First-principles data

When barium magnesium zirconium selenide (Ba2MgZrSe5) (Cmc21) is calculated with r2SCAN+SOC, the valence-band spin splitting Δ_v is 5 meV, the valence-band spin-splitting strength α_v is 0.17 eV Å and the conduction band spin-splitting energy is 0.00 meV.
When lanthanum palladium oxide (La2Pd2O5) (P42/m) is calculated with r2SCAN+SOC, the valence-band spin splitting Δ_v is 0.00 meV, the valence-band spin-splitting strength α_v is 0.00 eV Å, the conduction band spin-splitting energy is 0.00 meV and the conduction-band spin-splitting coefficient α is 0.00 eV Å.